{"compound": "gas-phase reaction Si(CH3)3(NHSi(CH3)3) + SiH(OSiH3)3 → SiH(CH3)3 + Si(CH3)3(NHSi(OSiH3)3)", "system": "second reactant: a molecular model of a hydride; surface modeled: silica", "method": "transition-state theory with Eckart tunneling on PBE0-D3(BJ)//ωB97X-D3(BJ)", "remark": "not checked against measurements", "log10 of the rate constant in cm³ molecule⁻¹ s⁻¹ (100 °C, high-pressure limit)": -34.7, "log10 of the rate constant in cm³ molecule⁻¹ s⁻¹ (200 °C, high-pressure limit)": -31.2, "log10 of the rate constant in cm³ molecule⁻¹ s⁻¹ (300 °C, high-pressure limit)": -28.8, "log10 of the rate constant in cm³ molecule⁻¹ s⁻¹ (400 °C, high-pressure limit)": -27.1}
{"compound": "gas-phase oxygen transfer RhCp + N2O → RhOCp + N2", "method": "transition-state theory with Eckart tunneling on ωB97M-V//ωB97X-D3(BJ)", "remark": "this method missed its lab check on rates; needs a change of spin, so may be far slower; overstated, as the saddle lies below the reactants", "log10 of the rate constant in cm³ molecule⁻¹ s⁻¹ (100 °C, triplet path, high-pressure limit)": -9.7, "log10 of the rate constant in cm³ molecule⁻¹ s⁻¹ (200 °C, triplet path, high-pressure limit)": -10.2, "log10 of the rate constant in cm³ molecule⁻¹ s⁻¹ (300 °C, triplet path, high-pressure limit)": -10.6, "log10 of the rate constant in cm³ molecule⁻¹ s⁻¹ (400 °C, triplet path, high-pressure limit)": -10.8}
{"compound": "the gas-phase oxygen transfer Ru(C6H6) + N2O → RuO(C6H6) + N2", "method": "transition-state theory with Eckart tunneling on ωB97M-V//ωB97X-D3(BJ) (ωB97X-V for some structures)", "remark": "this method missed its lab check on rates; needs a change of spin, so may be far slower; overstated, as the saddle lies below the reactants; a path in another spin may be far faster", "log10 of the rate constant in cm³ molecule⁻¹ s⁻¹ (100 °C, singlet path, high-pressure limit)": -14.0, "log10 of the rate constant in cm³ molecule⁻¹ s⁻¹ (200 °C, singlet path, high-pressure limit)": -14.0, "log10 of the rate constant in cm³ molecule⁻¹ s⁻¹ (300 °C, singlet path, high-pressure limit)": -14.0, "log10 of the rate constant in cm³ molecule⁻¹ s⁻¹ (400 °C, singlet path, high-pressure limit)": -13.9}
{"compound": "homogeneous gas reaction in which SiCl4 and SiH(CH3)3 swap ligands to yield SiHCl3 and SiCl(CH3)3", "method": "transition-state theory with Eckart tunneling on CCSD(T)//ωB97X-D3(BJ)", "remark": "not checked against measurements", "log10 of the rate constant in cm³ molecule⁻¹ s⁻¹ (100 °C, high-pressure limit)": -39.4, "log10 of the rate constant in cm³ molecule⁻¹ s⁻¹ (200 °C, high-pressure limit)": -34.1, "log10 of the rate constant in cm³ molecule⁻¹ s⁻¹ (300 °C, high-pressure limit)": -30.6, "log10 of the rate constant in cm³ molecule⁻¹ s⁻¹ (400 °C, high-pressure limit)": -28.1}
{"compound": "gas-phase reaction MoOCl4 + Si(OCH3)(OSiH3)3 → MoO(CH3O)Cl3 + SiCl(OSiH3)3", "system": "second reactant: a molecular model of a methoxy group; surface modeled: silica", "method": "transition-state theory with Eckart tunneling on PBE0-D3(BJ)//ωB97X-D3(BJ)", "remark": "not checked against measurements", "log10 of the rate constant in cm³ molecule⁻¹ s⁻¹ (100 °C, high-pressure limit)": -24.7, "log10 of the rate constant in cm³ molecule⁻¹ s⁻¹ (200 °C, high-pressure limit)": -23.1, "log10 of the rate constant in cm³ molecule⁻¹ s⁻¹ (300 °C, high-pressure limit)": -22.1, "log10 of the rate constant in cm³ molecule⁻¹ s⁻¹ (400 °C, high-pressure limit)": -21.3}
{"compound": "gas-phase reaction Hf(CH3)2Cp2 + SiH(NH2)3 → HfH(CH3)Cp2 + Si(CH3)(NH2)3", "system": "second reactant: a molecular model of a hydride on nitride; surface modeled: silicon nitride", "method": "transition-state theory with Eckart tunneling on ωB97M-V//ωB97X-D3(BJ)", "remark": "not checked against measurements", "log10 of the rate constant in cm³ molecule⁻¹ s⁻¹ (100 °C, high-pressure limit)": -28.5, "log10 of the rate constant in cm³ molecule⁻¹ s⁻¹ (200 °C, high-pressure limit)": -26.2, "log10 of the rate constant in cm³ molecule⁻¹ s⁻¹ (300 °C, high-pressure limit)": -24.7, "log10 of the rate constant in cm³ molecule⁻¹ s⁻¹ (400 °C, high-pressure limit)": -23.6}
{"compound": "gas-phase ligand exchange Ru(MeCp)2 + AlH3 → RuH(MeCp) + AlH2(MeCp)", "method": "transition-state theory with Eckart tunneling on PW6B95-D3(BJ)//ωB97X-D3(BJ)", "remark": "not checked against measurements; in ωB97M-V at 300 °C it's limited by the products' separation, so only an upper bound", "log10 of the rate constant in cm³ molecule⁻¹ s⁻¹ (100 °C, high-pressure limit)": -42.9, "log10 of the rate constant in cm³ molecule⁻¹ s⁻¹ (200 °C, high-pressure limit)": -35.0, "log10 of the rate constant in cm³ molecule⁻¹ s⁻¹ (300 °C, high-pressure limit)": -29.8, "log10 of the rate constant in cm³ molecule⁻¹ s⁻¹ (400 °C, high-pressure limit)": -26.1}
{"compound": "the gas-phase ligand exchange Ni(tmeda)Cl2 + Si2H6 → NiH(tmeda)Cl + SiH3SiH2Cl", "system": "tmeda: tetramethylethylenediamine", "method": "transition-state theory with Eckart tunneling on ωB97M-V//ωB97X-D3(BJ)", "remark": "not checked against measurements", "log10 of the rate constant in cm³ molecule⁻¹ s⁻¹ (100 °C, high-pressure limit)": -26.7, "log10 of the rate constant in cm³ molecule⁻¹ s⁻¹ (200 °C, high-pressure limit)": -24.3, "log10 of the rate constant in cm³ molecule⁻¹ s⁻¹ (300 °C, high-pressure limit)": -22.8, "log10 of the rate constant in cm³ molecule⁻¹ s⁻¹ (400 °C, high-pressure limit)": -21.6}
{"compound": "the gas-phase abstraction MoCl5 + CH3 → MoCl4 + CH3Cl", "method": "transition-state theory with Eckart tunneling on ωB97M-V//ωB97X-D3(BJ)", "remark": "not checked against measurements; overstated, as the saddle lies below the reactants", "log10 of the rate constant in cm³ molecule⁻¹ s⁻¹ (100 °C, high-pressure limit)": -14.6, "log10 of the rate constant in cm³ molecule⁻¹ s⁻¹ (200 °C, high-pressure limit)": -14.5, "log10 of the rate constant in cm³ molecule⁻¹ s⁻¹ (300 °C, high-pressure limit)": -14.4, "log10 of the rate constant in cm³ molecule⁻¹ s⁻¹ (400 °C, high-pressure limit)": -14.3}
{"compound": "gas-phase oxygen atom transfer (OAT) reaction of MoO2I2 with CO forming MoOI2 and CO2", "method": "transition-state theory with Eckart tunneling on CCSD(T)//ωB97X-D3(BJ)", "remark": "the same calculation in ωB97M-V missed its lab check on rates; needs a change of spin, so may be far slower; its basis overbinds saddles with such heavy atoms, so the barrier is probably too low", "log10 of the rate constant in cm³ molecule⁻¹ s⁻¹ (100 °C, singlet path, high-pressure limit)": -32.3, "log10 of the rate constant in cm³ molecule⁻¹ s⁻¹ (200 °C, singlet path, high-pressure limit)": -28.4, "log10 of the rate constant in cm³ molecule⁻¹ s⁻¹ (300 °C, singlet path, high-pressure limit)": -25.8, "log10 of the rate constant in cm³ molecule⁻¹ s⁻¹ (400 °C, singlet path, high-pressure limit)": -24.0}
{"compound": "the gas-phase ligand exchange WCl5 + SiH2Cl2 → WHCl4 + SiHCl3", "method": "transition-state theory with Eckart tunneling on r2SCAN-D4//ωB97X-D3(BJ)", "remark": "not checked against measurements; strong spin-orbit coupling is left out", "log10 of the rate constant in cm³ molecule⁻¹ s⁻¹ (100 °C, high-pressure limit)": -23.2, "log10 of the rate constant in cm³ molecule⁻¹ s⁻¹ (200 °C, high-pressure limit)": -21.5, "log10 of the rate constant in cm³ molecule⁻¹ s⁻¹ (300 °C, high-pressure limit)": -20.3, "log10 of the rate constant in cm³ molecule⁻¹ s⁻¹ (400 °C, high-pressure limit)": -19.5}
{"compound": "the gas-phase oxidative addition CuCl + N2H4 → Cu(NH2)2Cl", "method": "transition-state theory with Eckart tunneling on PW6B95-D3(BJ)//ωB97X-D3(BJ)", "remark": "the same calculation in ωB97M-V missed its lab check on rates; spin-contaminated; may be far slower at low pressure; the pair may be trapped as a complex", "log10 of the rate constant in cm³ molecule⁻¹ s⁻¹ (100 °C, high-pressure limit)": -14.7, "log10 of the rate constant in cm³ molecule⁻¹ s⁻¹ (200 °C, high-pressure limit)": -14.4, "log10 of the rate constant in cm³ molecule⁻¹ s⁻¹ (300 °C, high-pressure limit)": -14.2, "log10 of the rate constant in cm³ molecule⁻¹ s⁻¹ (400 °C, high-pressure limit)": -14.0}